First-principles data

DFT (r2SCAN) gives SrCaZnP2 (Cmc21) (remark: signs depend on the cell's orientation) a piezoelectric stress coefficient (e15) of 0.15 C/m², a piezoelectric stress coefficient (e24) of 0.39 C/m², a piezoelectric stress coefficient (e31) of 0.13 C/m², a piezoelectric stress coefficient (e32) of 0.72 C/m² and a piezoelectric stress coefficient (e33) of -1.09 C/m².